DFT results

diffusion of the interstitial B along the coincidence interface of tetragonal MoSi2(110) with Ti-terminated TiN(111), surface cell ratio 4:9, misorientation 0.1°, ε1 = 0.9% and ε2 = 0.6% in TiN
functional: RPBE
remark: the same calculation in r2SCAN missed its lab check; an idealized interface
segregation energy from the same defect in bulk MoSi2 (negative if bound): -1.48 eV